Sr7LaTa4Nb2V2O24 [C2] by r2SCAN -> net magnetic moment μ 0.00 Bohr magnetons per atom
NaAgI2 [R-3m] by r2SCAN -> net magnetic moment μ 0.00 Bohr magnetons per atom